| crystal | space group | theory | remark | NiCu2Sn4–NiCu2Sb4 mixing energy (R-3m endmembers as reference) [meV per atom] |
|---|---|---|---|---|
| NiCu2Sn2Sb2 (nickel copper tin antimonide) | Cm | PET-OMat-S (machine-learned potential) | doubtful: the cell and its end members may not have kept one structure | 2.017 |
| Ni2Cu4Sn7Sb (nickel copper tin antimonide) | Pm | SOGGA11 | doubtful: it includes the strain energy of another functional's geometry | 6.694 |